DFT results

Formula, Symmetry, Case, Functional, Remark, Result
Hf3GeSn2, "P3m1, No. 156", -, optB88-vdW, without LO-TO splitting, top optical phonon 208 cm-1
YNbO4, C2/m, -, r2SCAN, -, mean electron mass 1.25 m_e
Co2GaGe, Fm-3m, +3% biaxial strain in the (001) plane, HSE06, -, net moment 0.5 μB/atom
BaZnS2, "R-3m, No. 166", -, SCAN, -, calculated band gap 3.0 eV